Simulation summary

With LAK on r2SCAN geometries, we obtain for an O atom (bonded to 1 In and 3 Zn; 3.65 Å from the defect) at interstitial H (charge +1; as a hydroxyl; nearest metals Zn at 2.3 Å, Zn at 2.5 Å, In at 2.7 Å, Zn at 2.7 Å and In at 2.9 Å) in a-InZnO (In:Zn = 1:1) (remark: such values missed their lab check; a learned potential made the glass; includes a lasting rearrangement of the glass) a quadrupole coupling C_Q of ¹⁷O of -1.34 MHz.
Calculations on an O atom (bonded to 1 Ga and 3 Zn; 3.43 Å from the defect) at an O vacancy (charge +2; the missing O was bonded to 1 Ga and 2 Zn; nearest metals Zn at 2.2 Å, Ga at 2.5 Å, Zn at 2.8 Å, Ga at 3.1 Å and Ga at 3.5 Å) in amorphous InGaZnO4 with LAK on r2SCAN geometries (remark: such values missed their lab check; a learned potential made the glass) yield a quadrupole coupling C_Q of ¹⁷O of -2.14 MHz.
Calculations on an O atom (bonded to 4 In; 2.58 Å from the defect) at interstitial H (charge +1; as a hydroxyl; nearest metals Ga at 2.4 Å, In at 2.5 Å, Ga at 2.5 Å, In at 2.5 Å and In at 2.6 Å) in a-InGaO (In:Ga = 3:1) with DFT (r2SCAN) (remark: such values missed their lab check; a learned potential made the glass; the structure isn't a minimum in HSE06) yield a quadrupole coupling C_Q of ¹⁷O of -2.61 MHz and a field-gradient asymmetry η of 0.59.
With HSE06 on r2SCAN geometries, we obtain for an O atom (bonded to 2 Ga and 1 Zn at 1.83 to 2.00 Å) in amorphous oxide with a metal composition of In:Ga:Zn = 1:3:2 (quenched sample no. 4, free of defects) (remark: such values missed their lab check; a learned potential made the glass) a quadrupole coupling C_Q of ¹⁷O of 5.85 MHz.
With DFT (r2SCAN), we obtain for an O atom (bonded to 3 Ga; 2.69 Å from the defect) at interstitial H (charge -1; as a hydroxyl; nearest metals Ga at 2.6 Å, Zn at 2.7 Å, Ga at 3.1 Å, Ga at 3.2 Å and Ga at 3.3 Å) in a-GaZnO (Ga:Zn = 5:1) (remark: such values missed their lab check; a learned potential made the glass; metals trap two of the electrons, and in HSE06 such forms are almost never as stable as charge +1; includes a lasting rearrangement of the glass) a quadrupole coupling C_Q of ¹⁷O of 4.62 MHz and a field-gradient asymmetry η of 0.17.
Calculations on an O atom (bonded to 2 In and 1 Ga at 1.82 to 2.11 Å) in amorphous oxide with a metal composition of In:Ga:Zn = 2:1:2 (quenched sample no. 4, free of defects) with LAK on r2SCAN geometries (remark: such values missed their lab check; a learned potential made the glass) yield a quadrupole coupling C_Q of ¹⁷O of 4.47 MHz.
With HSE06 on r2SCAN geometries, we obtain for an O atom (bonded to 1 Ga and 3 Zn; 3.52 Å from the defect) at interstitial H (charge +1; as a hydroxyl; nearest metals Zn at 2.5 Å, Zn at 2.5 Å, In at 2.6 Å, Zn at 2.7 Å and In at 2.7 Å) in amorphous oxide with a metal composition of In:Ga:Zn = 1:1:4 (remark: such values missed their lab check; a learned potential made the glass; includes a lasting rearrangement of the glass) a quadrupole coupling C_Q of ¹⁷O of -3.99 MHz.
Calculations on an O atom (bonded to 4 In; 3.16 Å from the defect) at interstitial H (charge +1; as a hydroxyl; nearest metals In at 2.5 Å, In at 2.6 Å, In at 2.7 Å, In at 2.9 Å and In at 3.0 Å) in amorphous In-Zn oxide (In:Zn = 5:1) with DFT (r2SCAN) (remark: such values missed their lab check; a learned potential made the glass; the sign means little, as η is near 1) yield a quadrupole coupling C_Q of ¹⁷O of -3.39 MHz and a field-gradient asymmetry η of 0.94.
With HSE06 on r2SCAN geometries, we obtain for an O atom (bonded to 2 In and 2 Zn; 2.88 Å from the defect) at interstitial H (charge -1; as a hydroxyl; nearest metals Zn at 2.5 Å, In at 2.7 Å, Zn at 2.7 Å, In at 3.0 Å and Ga at 3.1 Å) in amorphous In-Ga-Zn oxide (In:Ga:Zn = 2:2:1) (remark: such values missed their lab check; a learned potential made the glass; metals trap two of the electrons, and in HSE06 such forms are almost never as stable as charge +1) a quadrupole coupling C_Q of ¹⁷O of 2.67 MHz.
Calculations on an O atom (bonded to 1 Ga and 3 Zn; 3.69 Å from the defect) at an O vacancy holding one H (charge -1; as H on metal; the missing O was bonded to 2 Ga and 1 Zn; nearest metals Ga at 1.8 Å, Zn at 2.0 Å, Ga at 2.4 Å, Zn at 2.5 Å and Zn at 3.1 Å) in amorphous oxide with a metal composition of In:Ga:Zn = 1:3:6 with HSE06 on r2SCAN geometries (remark: such values missed their lab check; a learned potential made the glass; it may ionize in a larger cell; metals trap two of the electrons, and in HSE06 such forms are almost never as stable as charge +1) yield a quadrupole coupling C_Q of ¹⁷O of 2.53 MHz.
With HSE06 on r2SCAN geometries, we obtain for an O atom (bonded to 3 In and 1 Zn; 2.79 Å from the defect) at an O vacancy holding two H (charge 0; as two H on metals; the missing O was bonded to 1 In and 2 Zn; nearest metals Zn at 2.2 Å, In at 2.2 Å, Zn at 2.4 Å, In at 2.9 Å and Zn at 3.2 Å) in amorphous oxide with a metal composition of In:Ga:Zn = 2:1:3 (remark: such values missed their lab check; a learned potential made the glass) a quadrupole coupling C_Q of ¹⁷O of 3.20 MHz.
With DFT (r2SCAN), we obtain for an O atom (bonded to 3 In and 1 Zn; 3.81 Å from the defect) at interstitial H (charge +1; as a hydroxyl; nearest metals Zn at 2.2 Å, Ga at 2.5 Å, In at 2.7 Å, In at 2.7 Å and In at 2.7 Å) in amorphous oxide with a metal composition of In:Ga:Zn = 5:1:3 (remark: such values missed their lab check; a learned potential made the glass; the structure isn't a minimum in HSE06) a quadrupole coupling C_Q of ¹⁷O of -1.50 MHz and a field-gradient asymmetry η of 0.67.
Calculations on an O atom (bonded to 3 In and 1 Zn; to 2 In and 1 Zn without the defect; 3.79 Å from the defect) at interstitial H (charge -1; as a hydroxyl; nearest metals Ga at 2.5 Å, In at 2.8 Å, Zn at 2.8 Å, Zn at 3.2 Å and Ga at 3.3 Å) in amorphous In-Ga-Zn oxide (In:Ga:Zn = 3:1:2) with LAK on r2SCAN geometries (remark: such values missed their lab check; a learned potential made the glass; it may ionize in a larger cell; metals trap two of the electrons, and in HSE06 such forms are almost never as stable as charge +1) yield a quadrupole coupling C_Q of ¹⁷O of 2.32 MHz.
Calculations on an O atom (of a hydroxyl; neighbours Ga at 1.88 Å (which has 4 O), Ga at 2.04 Å (5 O); H at 0.966 Å; 0.97 Å from the defect) at interstitial H (charge -1; as a hydroxyl; nearest metals Ga at 2.5 Å, Ga at 2.6 Å, Ga at 2.9 Å, Ga at 3.0 Å and Zn at 3.2 Å) in amorphous oxide with a metal composition of In:Ga:Zn = 1:2:1 with LAK on r2SCAN geometries (remark: such values missed their lab check; a learned potential made the glass; metals trap two of the electrons, and in HSE06 such forms are almost never as stable as charge +1; the sign means little, as η is near 1) yield a quadrupole coupling C_Q of ¹⁷O of 7.53 MHz and a field-gradient asymmetry η of 0.94.
Calculations on an O atom (bonded to 2 Ga and 1 Zn; 2.60 Å from the defect) at an O vacancy holding one H (charge +1; as H on metal; the missing O was bonded to 2 Ga and 1 Zn; nearest metals Ga at 1.8 Å, Ga at 2.1 Å, Ga at 3.2 Å, Zn at 3.4 Å and Zn at 3.4 Å) in amorphous In-Ga-Zn oxide (In:Ga:Zn = 1:1:2) with DFT (r2SCAN) (remark: such values missed their lab check; a learned potential made the glass; includes a lasting rearrangement of the glass) yield a quadrupole coupling C_Q of ¹⁷O of 5.14 MHz and a field-gradient asymmetry η of 0.58.
With LAK on r2SCAN geometries, we obtain for an O atom (bonded to 3 In and 1 Zn; 2.34 Å from the defect) at an O vacancy holding one H (charge -1; as H on metal; the missing O was bonded to 3 In and 1 Ga; nearest metals Ga at 1.6 Å, In at 1.7 Å, In at 2.3 Å, In at 2.5 Å and Ga at 3.7 Å) in amorphous In-Ga-Zn oxide (In:Ga:Zn = 3:2:1) (remark: such values missed their lab check; a learned potential made the glass; it may ionize in a larger cell; metals trap two of the electrons, and in HSE06 such forms are almost never as stable as charge +1; the sign means little, as η is near 1) a quadrupole coupling C_Q of ¹⁷O of 3.51 MHz.